When Hf on Al's site next to interstitial H in theta-Al2O3 [C2/m] (charge -1, spin 1/2, on the Al site with 6 O at a mean 1.93 Å, about Cs symmetry, nucleus: Al with 4 O at 1.77 to 1.86 Å, 2.88 Å from the atom with the most spin) is calculated with HSE06 hybrid DFT (remark: the isotropic part lacks core polarization), the principal ²⁷Al hyperfine value (smallest in size) is 177 MHz, the principal ²⁷Al hyperfine value (middle in size) is 181 MHz and the principal ²⁷Al hyperfine value (largest in size) is 229 MHz. When the scandium-titanium pair (Sc_Al–Ti_Al) in AlN (charge 0, spin 1/2, about Cs symmetry, nucleus: Al with 4 N at 1.88 to 1.91 Å, 2.98 Å from the atom with the most spin, mean of 2 alike) is calculated with HSE06 hybrid DFT (remark: the isotropic part lacks core polarization), the principal ²⁷Al hyperfine value (smallest in size) is 2.69 MHz, the principal ²⁷Al hyperfine value (middle in size) is 2.99 MHz and the principal ²⁷Al hyperfine value (largest in size) is 4.66 MHz.